Calculated properties

Crystal	Symmetry	Case	Theory	Remark	Result	experiment
LaIrSiP	P4/nmm, tetragonal	-	PBEsol	-	volume 19.4 A^3/atom	-
zinc-blende ZnSe	-	-	LDA	doubtful	static dielectric constant ε0 10.1	static permittivity 8.8
strontium phosphide	P-3m1, trigonal	-	PBEsol	-	a-axis length 5.084 angstrom; lattice parameter c 6.577 angstrom; calculated density 3.663 g/cm³; nearest-neighbor distance averaged over all atoms 3.056 angstrom	Sr3P2 (phase not stated): density 2.68 g/cm³
RhPdZnAl	P4mm	at 12 GPa	r2SCAN	-	frequency of the lowest Γ-point optical mode (negative values denote imaginary frequencies) 141.5 cm-1	-
Rh3NiGa2	P-3m1, trigonal	+2.25% shear strain between [0001] and [11-20]	r2SCAN	-	nearest-neighbor distance averaged over all atoms 2.540 angstrom; minimum first-shell coordination distance d_min of Ni 2.563 angstrom; longest Ni–neighbour distance in the first coordination sphere 2.962 angstrom	-
thallium tin trichloride	R-3, rhombohedral	-	MVS	-	directional harmonic mean hole mass ⟨1/mh*⟩⁻¹ 1.498 m0	-
SiSn	Pnnm, orthorhombic	-	M05-2X	-	calculated energy band gap 2.42 eV	-
SrPt2Hg3	P6/mmm, hexagonal	+3.38% shear strain between [0001] and [11-20]	HSE06	-	calculated energy band gap 0.00 eV	-
Ca2Y2AgAuSe2Te4	Amm2, orthorhombic	on the lattice of Sr2Y2AgAuSe2Te4	DD-r2SCANH+SOC	-	calculated energy band gap 1.70 eV	-
AlB7N8	P3m1	-0.5% biaxial strain in the (0001) plane	optB88-vdW	-	calculated energy band gap 3.20 eV	-
TiIrPtAu	Pmmm	-	PBEsol	-	polycrystalline shear wave velocity 2.623 km/s; Debye temperature from elastic wave velocities 353.4 K	-
Zr2VFe3	R-3m	-	r2SCAN	doubtful	volume 15.4 A^3/atom	-
MgCdGe2As4	I-4, tetragonal	at 3 GPa	HSE06	-	a-axis length 5.896 angstrom; lattice parameter c 11.00 angstrom; calculated density 5.051 g/cm³; nearest-neighbor distance averaged over all atoms 2.454 angstrom; minimum first-shell coordination distance d_min of As 2.408 angstrom; longest As–neighbour distance in the first coordination sphere 2.616 angstrom	-
Zr3AuZn2	P4mm	-	r2SCAN	-	basal-plane ρe-ph at 300 K 43.23 μΩ-cm; phonon contribution to the c-axis resistivity at 300 K 264.5 μΩ-cm; electron-phonon coupling constant λ 0.336; electron mean free path at 300 K 4.715 nm	-
MoAl2	Cmmm, orthorhombic	on the lattice of TaAl2	PBEsol	-	calculated energy band gap 0.00 eV	unstrained MoAl2 (phase not stated): band gap 0 eV (metallic, no gap)
MgTiCu4In2	P4/mmm, tetragonal	-	HSEsol	-	volume 15.0 A^3/atom	-